With LAK on r²SCAN geometries, we obtain for an In atom (neighbours O at 2.06, 2.10, 2.15, 2.19 and 2.21 Å; nearest metal Ga at 2.99 Å; 2.48 Å from the defect) at an O vacancy (charge +1; the missing O was bonded to 1 In, 1 Ga and 1 Zn; nearest metals Zn at 1.7 Å, Ga at 2.1 Å, In at 2.5 Å, Ga at 3.2 Å and Ga at 3.5 Å) in a-InGaZnO4 (cooling rate 270 K/ps) (remark: a learned potential made the glass; this form is never the stable one in HSE06) a Ns↑ − Ns↓ in the atom's PAW sphere of 0.001 electrons, an atomic p spin population (PAW sphere) of 0.004 electrons and a l = 2 spin population in the atom's PAW augmentation sphere of 0.006 electrons.
Calculations on a Ga atom (neighbours O at 1.83, 1.90 and 1.90 Å; nearest metal Ga at 2.99 Å; 1.69 Å from the defect) with the most spin in its sphere at an O vacancy (charge +1; the missing O was bonded to 3 Ga; nearest metals Ga at 1.7 Å, Ga at 1.7 Å, Zn at 3.1 Å, Ga at 3.3 Å and Zn at 3.3 Å) in amorphous In-Ga-Zn oxide (In:Ga:Zn = 1:3:2) with LAK on r²SCAN geometries (remark: a learned potential made the glass; this form is never the stable one in HSE06) yield a Ns↑ − Ns↓ in the atom's PAW sphere of 0.103 electrons, an atomic p spin population (PAW sphere) of 0.102 electrons and a l = 2 spin population in the atom's PAW augmentation sphere of 0.007 electrons.
With HSE06 on r²SCAN geometries, we obtain for a Ga atom (neighbours O at 1.86, 1.88 and 1.88 Å; nearest metal Ga at 3.08 Å; 1.76 Å from the defect) with the most spin in its sphere at an O vacancy (charge +1; the missing O was bonded to 4 Ga; nearest metals Ga at 1.8 Å, Ga at 2.2 Å, Ga at 2.2 Å, Ga at 2.3 Å and Ga at 3.4 Å) in amorphous Ga2O3 (remark: a learned potential made the glass; this form is never the stable one in HSE06) a Ns↑ − Ns↓ in the atom's PAW sphere of 0.156 electrons, an atomic p spin population (PAW sphere) of 0.130 electrons and a l = 2 spin population in the atom's PAW augmentation sphere of 0.006 electrons.